When RbCoS2O8 (#12) is calculated with r2SCAN+U, the distance to the convex hull is 0.0 meV per atom and the calculated density is 3.28 g/cm^3. When InZr2HfN (#123) is calculated with DFT-r2SCAN, the formation energy from the elements is -0.93 eV atom⁻¹. When InPS4 (P-42c) is calculated with r2SCAN+rVV10, the main component V_zz of the EFG tensor at In is -10.1 ×10²¹ V/m², the (V_xx − V_yy)/V_zz at the In site is 0.12, the magnitude of e²qQ/h at the In site is 188 MHz, the highest ν_NQR(In) is 31.3 MHz, the main component V_zz of the EFG tensor at P is -0.31 ×10²¹ V/m² and the (V_xx − V_yy)/V_zz at the P site is 0.54. When NpPaRb2Te4 (#10) is calculated with r2SCAN+rVV10, the n(Np 5f) per atom summed over filled states is 4.2, the centre of gravity of the occupied Np 5f states with respect to the Fermi energy is -1.52 eV, the n(Te 5s) per atom summed over filled states is 1.7, the centre of gravity of the occupied Te 5s states with respect to the Fermi energy is -11.53 eV, the n(Te 5p) per atom summed over filled states is 4.6 and the centre of gravity of the occupied Te 5p states with respect to the Fermi energy is -3.21 eV. When UCrO4 (#60) is calculated with r2SCAN+U, the Cr spin moment magnitude (with SOC) is 2.39 Bohr magnetons, the U spin moment magnitude (with SOC) is 0.90 Bohr magnetons and the total spin moment (SOC included) is 3.93 μB per formula unit. We ran r2SCAN+rVV10 on ZrCaNa2Se4 (#10) and found that its mean Bader effective charge Q_B of Na is 0.86 e, its mean Bader effective charge Q_B of Ca is 1.47 e, its mean Bader effective charge Q_B of Zr is 2.09 e and its mean Bader effective charge Q_B of Se is -1.32 e. We ran r2SCAN+rVV10 on YIn2AlSe6 (C2/c) and found that its valence-band separation E_v1 − E_v2 is 0.23 eV. When Sn3ZrLi2S6 (#12) is calculated with DFT-r2SCAN, the mean atomic volume is 22.1 A^3/atom.